Calculated properties

Calculations on Si<sub>Y</sub> in C-type Y<sub>2</sub>O<sub>3</sub> (charge +2, spin 1/2, on the Y site with 6 O at a mean 2.28 Å, about C1 symmetry, nucleus: Y with 6 O at 2.21 to 2.48 Å, 2.23 Å from the atom with the most spin) with r2SCAN on HSE06 geometries (remark: the isotropic part lacks core polarization) yield a ⁸⁹Y isotropic hyperfine coupling constant of 8.39 MHz and an anisotropic ⁸⁹Y hyperfine parameter b (A∥ = a + 2b) of 0.21 MHz.
Calculations on Ge on Al's site next to Y on Al's site in wurtzite AlN (space group P63mc) (charge 0, spin 1/2, about C1 symmetry, nucleus: Y with 5 N at 2.16 to 2.93 Å, part of the defect, 2.92 Å from the atom with the most spin) with DD-PBE0 on HSE06 geometries (remark: this charge is never the stable one; the isotropic part lacks core polarization) yield a ⁸⁹Y isotropic hyperfine coupling constant of -18.1 MHz and an anisotropic ⁸⁹Y hyperfine parameter b (A∥ = a + 2b) of -6.59 MHz.